Simulation summary

the reaction Ti(N(CH3)2)2Cl2* → Ti(N(CH3)2)2Cl* + Cl* on Si/Ti-terminated C54-TiSi2(131) (axes a < b < c) was studied in optB88-vdW//rev-vdW-DF2 (remark: the same calculation in rev-vdW-DF2 missed its lab check; the saddle has no imaginary mode on a rigid slab; it probably has a faster way to split), where its reaction barrier measured from the adsorbed reactant equals 0.49 eV and its apparent activation energy relative to the gas-phase reactant equals -2.84 eV. Within rev-vdW-DF2, the reaction AlCl4* → AlCl3* + Cl* on Al/Cu-terminated η2-CuAl(001) (axes b < c < a) (remark: this method missed its lab check) is found to have a reaction barrier measured from the adsorbed reactant of 0.05 eV. SiH₃Cl* → SiH₃* + Cl*, Ni/Si-terminated NiSi(111), 1.9 Me-amd nm⁻² precoverage (1.54 nm² cell, Me-amd: N,N'-dimethylacetamidinate) was studied in RPBE//rev-vdW-DF2 (remark: an adsorbed state may be short-lived; the saddle has no imaginary mode on a rigid slab; the layer rearranges into a higher form than its reference, and a lower one may exist; the search may have missed a lower arrangement of the layer; a lower path, on which other bonds change too, may exist; the barrier may be too low, as DFT didn't follow the whole path; getting through the layer probably has a higher barrier), where its reaction barrier measured from the adsorbed reactant equals 0.59 eV. Within r²SCAN+rVV10//rev-vdW-DF2, CH₂OH* → HCHO* + H* on Ir(100) (remark: the same calculation in rev-vdW-DF2 missed its lab check) is found to have a reaction barrier measured from the adsorbed reactant of 0.61 eV. the reaction cyclo[C(CH3)CH2CH2CH2CH]* → cyclo[C(CH3)CH2CH2CHCH]* + H* on Hf/N-terminated HfN(100) was studied in rev-vdW-DF2 (remark: this method missed its lab check), where its reaction barrier measured from the adsorbed reactant equals 0.82 eV and its apparent activation energy relative to the gas-phase reactant equals -0.20 eV. SiCH₂CHCH₂(ads) → CH₂CHCH₂(ads) + Si(ads) on CoSi₂(110) (Co/Si termination) was studied in RPBE//rev-vdW-DF2, where its reaction barrier measured from the adsorbed reactant equals 1.08 eV. Within rev-vdW-DF2, the reaction Rh(acac)(cod)* → Rh(acac)* + cod* on Rh(211) precovered with 7.9 NH per nm² (1.78 nm² cell, acac: acetylacetonate, cod: 1,5-cyclooctadiene) (remark: this method missed its lab check on clean surfaces' barriers; the surface itself rearranges; the path may rise further; only an estimate, as no saddle converged) is found to have a reaction barrier measured from the adsorbed reactant of 1.72 eV and an apparent activation energy relative to the gas-phase reactant of 0.38 eV. H atom transfer from adsorbed CH₃CH₂CH₂ to the Si-terminated Mo₅Si₃(110) surface, leaving CH₃CH₂CH* was studied in r²SCAN+rVV10//rev-vdW-DF2 (remark: the same calculation in rev-vdW-DF2 missed its lab check; the barrier may be too low, as DFT didn't follow the whole path), where its reaction barrier measured from the adsorbed reactant equals 0.85 eV. the reaction dmap* → CH3N(CH3)CH2C(CH3)O* + H* on Al/Ni-terminated NiAl(110) precovered with 6.4 O per nm² (0.94 nm² cell, dmap: 1-dimethylamino-2-propoxide) was studied in r²SCAN+rVV10//rev-vdW-DF2 (remark: the same calculation in rev-vdW-DF2 missed its lab check on clean surfaces' barriers; the barrier may be too high, as the path starts above the reactants' lowest state; the surface itself rearranges; the search may have missed a lower arrangement of the layer), where its reaction barrier measured from the adsorbed reactant equals 1.60 eV and its ETS(covered) − ETS(clean), both relative to the gas phase equals -0.34 eV. SiH₃N(CH₃)₂(a) → SiH₂N(CH₃)₂(a) + H(a) on Si-terminated t-MoSi₂(112) predosed to a coverage of 14.5 F atoms/nm² (lateral cell area: 1.24 nm²) was studied in optB88-vdW//rev-vdW-DF2 (remark: the same calculation in rev-vdW-DF2 missed its lab check on clean surfaces' barriers; the surface itself rearranges; the layer has a lower arrangement that the search missed; the barrier may be too high, as the path starts above the reactants' lowest state; the layer rearranges into a higher form than its reference, and a lower one may exist; may include a further rebuilding of the surface), where its reaction barrier measured from the adsorbed reactant equals 1.37 eV. Within r²SCAN+rVV10//rev-vdW-DF2, the reaction CH3CH(CH3)OH* → CH3CH(CH3)O* + H* on Ru(0001) precovered with 4.9 C2H5 per nm² (1.02 nm² cell) (remark: the same calculation in rev-vdW-DF2 missed its lab check on clean surfaces' barriers; the layer has a lower arrangement that the search missed; the search may have missed a lower arrangement of the layer) is found to have a reaction barrier measured from the adsorbed reactant of 0.67 eV and an ETS(covered) − ETS(clean), both relative to the gas phase of 0.24 eV. the reaction Ta(cyclo[CCHCHCHCH])(CO)4* → Ta(CO)4* + cyclo[CCHCHCHCH]* on N-terminated ε-TaN(10-11) was studied in r²SCAN+rVV10//rev-vdW-DF2 (remark: the same calculation in rev-vdW-DF2 missed its lab check; an adsorbate's ring lies on the surface, and has nearly left its metal), where its reaction barrier measured from the adsorbed reactant equals 0.50 eV. Within optB88-vdW//rev-vdW-DF2, the surface reaction CH₃CHNCH₃* → CH₃CNCH₃* + H* over θ-CuAl₂(101) (Al/Cu termination) (remark: the same calculation in rev-vdW-DF2 missed its lab check) is found to have a reaction barrier measured from the adsorbed reactant of 0.94 eV and an apparent activation energy relative to the gas-phase reactant of -0.50 eV. Within rev-vdW-DF2, the elementary step Al(CH₃)₂F* → Al(CH₃)₂* + F* at the Al/Ru-terminated (110) surface of RuAl (remark: this method missed its lab check) is found to have a reaction barrier measured from the adsorbed reactant of 0.73 eV and an apparent activation energy relative to the gas-phase reactant of -1.07 eV. Within rev-vdW-DF2, the reaction Mo(CH2CHCH2)Cp(CO)2* → Mo(CH2CHCH2)(CO)2* + (Cp)* on Mo(321) precovered with 1.8 CH2CHCH2 per nm² (lateral cell area: 1.67 nm²) (remark: this method missed its lab check on clean surfaces' barriers; the layer rearranges into a higher form than its reference, and a lower one may exist; an adsorbate's ring lies on the surface, and has nearly left its metal; the search may have missed a lower arrangement of the layer) is found to have a reaction barrier measured from the adsorbed reactant of 0.64 eV. H atom transfer from adsorbed CH₃CHC to the Al-terminated Ni₂Al₃(101̄1) surface, leaving CH₂CHC* was studied in optB88-vdW//rev-vdW-DF2 (remark: the same calculation in rev-vdW-DF2 missed its lab check), where its reaction barrier measured from the adsorbed reactant equals 1.10 eV. Within r²SCAN+rVV10//rev-vdW-DF2, the elementary step Rh(CH₂CHCH₂)(CO)₂* → H* + Rh(CH₂CCH₂)(CO)₂* on an Si-terminated MnP-type RhSi(011) slab (lattice setting b < a < c) carrying 12.6 preadsorbed Si per nm² (lateral cell area: 1.58 nm²) (remark: the same calculation in rev-vdW-DF2 missed its lab check on clean surfaces' barriers; an adsorbed state may be short-lived; the barrier may be too high, as the path starts above the reactants' lowest state; the search may have missed a lower arrangement of the layer) is found to have a reaction barrier measured from the adsorbed reactant of 2.02 eV. the elementary step SiH₃CH₃* → CH₃* + SiH₃* over the Si termination of NbSi₂(101̄2) in the presence of preadsorbed fluorine (16.3 atoms/nm²) (lateral cell area: 1.53 nm²) was studied in RPBE//rev-vdW-DF2 (remark: the surface itself rearranges; it may split as it lands; the layer has a lower arrangement that the search missed; the layer rearranges into a higher form than its reference, and a lower one may exist; may include a further rebuilding of the surface; a lower path, on which other bonds change too, may exist; the reactant is unbound in this method, so this means little), where its reaction barrier measured from the adsorbed reactant equals 5.04 eV. Within r²SCAN+rVV10//rev-vdW-DF2, the reaction HfCp2* → Hf(cyclo[CCHCHCHCH])(Cp)* + H* on Si-terminated HfSi(210) (axes b < c < a) (remark: the same calculation in rev-vdW-DF2 missed its lab check) is found to have a reaction barrier measured from the adsorbed reactant of 0.45 eV. the reaction Ti(N(CH3)2)2Cl* → Ti(N(CH3)2)2* + Cl* on Si/Ti-terminated Ti5Si3(0001) was studied in r²SCAN+rVV10//rev-vdW-DF2 (remark: the same calculation in rev-vdW-DF2 missed its lab check; run without spin, with rev-vdW-DF2's change with spin added; the program warned about an electronic state), where its reaction barrier measured from the adsorbed reactant equals 0.55 eV.